DFT results

Compound; Space group; System; Functional; Result
PbPoO3; Pna21; -; HSE06 with spin-orbit coupling; "CB-edge spin splitting Δc from HSE06 369 meV; linear-in-k spin-splitting parameter of the conduction band edge from HSE06 1.09 eV Å; HSE06 Rashba fraction of the CBM spin texture 50 %; fraction of the CBM spin texture along a single axis (HSE06) 100 %; overall single-axis fraction of the CBM spin texture (HSE06) 100 %; HSE06 VBM valley splitting 0.000 meV"
NbLaO₄; C2/c; -; r2SCAN meta-GGA; "G 33 GPa; Young's modulus E 91 GPa"
Zn₉Co₄; I-43m; -; r2SCAN meta-GGA; "crystal density 8.09 g/cc; signed distance to the hull of all other phases (positive above) 21 meV atom⁻¹; cohesive energy of the solid 2.52 eV per atom; DOS(EF) 0.38 per eV per atom"
V₂Cu₂O₇; P2₁/c; -; r²SCAN+U; "G 42 GPa; Young's modulus E 107 GPa"
LaCuO3; Pnma; temperature: 300; Boltzmann equation in the hybrid HSE06; "average lattice thermal conductivity at 300 K from the Boltzmann transport equation (HSE06) 8.48 W m⁻¹ K⁻¹; HSE06 lattice thermal conductivity along the least conductive direction at 300 K 5.21 W m⁻¹ K⁻¹; ratio of the largest to the smallest principal lattice thermal conductivity at 300 K calculated with the HSE06 hybrid functional 2.5; HSE06 average phonon linewidth-to-frequency ratio at 300 K 1.6 %; off-diagonal share of the lattice thermal conductivity at 300 K in an HSE06 BTE calculation 3.82 %"
Y3GaC; Pm-3m; -; DFT-LDA; volume 21.6 A^3/atom
BiPtIr₂Hf₂ScSb₂; Imm2; -; Meep, on r²SCAN with the gap of HSE06; "wire-grid polarizer extinction ratio at 365 nm 62.0 dB; pass-axis transmittance of the wire grid at 365 nm 57 %"
ThMgSe₃; Cmcm; -; r2SCAN meta-GGA; E_f -1.81 eV per atom
SrZn2Sb2; P-3m1; -; r2SCAN meta-GGA; E_f -0.61 eV per atom
Zr2TiS3Cl3; Pmmn; -; r²SCAN+rVV10; magnetic moment 0.00 μB per atom
InSn2Cl5; I4/mcm; (001) surface; r²SCAN+rVV10; surface energy σ 0.18 J/m^2
Li2MgSc4Ge2Si6O24; P-1; -; r2SCAN meta-GGA; bulk modulus K 78 GPa
AlSe; P6₃/mmc; -; r²SCAN+rVV10; "G 18 GPa; Young's modulus E 46 GPa"
luzonite-type Ga₃InAs₄; -; -; r²SCAN+rVV10; "G 41 GPa; Young's modulus E 103 GPa"
Mg₃As₂; Ia-3; temperature: 300; Boltzmann equation in PET-MAD, on a structure that the potential relaxed and DFT didn't; "orientationally averaged κph at T = 300 K from the BTE with MLIP force constants 4.81 W m⁻¹ K⁻¹; lattice contribution to the thermal conductivity at 300 K, maximum over all directions (Boltzmann transport, machine-learnt potential) 4.81 W m⁻¹ K⁻¹; lattice thermal conductivity along the least conductive direction at 300 K (BTE, machine-learned potential) 4.81 W m⁻¹ K⁻¹; κL anisotropy (max/min) at 300 K from the phonon BTE with an ML potential 1.00; average isotopically pure lattice thermal conductivity at 300 K (BTE, machine-learning potential) 4.84 W m⁻¹ K⁻¹; mean frequency-normalised phonon linewidth at 300 K from MLIP-based Boltzmann transport 1.17 %"
SnGeO₄; Cmmm; -; HSE06 hybrid DFT; "computed minimum direct energy gap 2.97 eV; computed band gap in the presence of spin-orbit coupling 2.97 eV"